{"compound": "tetragonal NbAl3", "space_group": "#139", "system": "D0₂₂ lattice under equibiaxial tension in (110), out-of-plane stress relaxed", "method": "r2SCAN", "out-of-plane strain at 12% biaxial strain [%]": -2.2}
{"compound": "SrF2", "space_group": "Fm-3m", "system": "fluorite-type structure, in shear on (001) along [110], other stresses relaxed", "method": "r2SCAN", "normal strain εn across the shear plane at γ = 21% [%]": 1.0}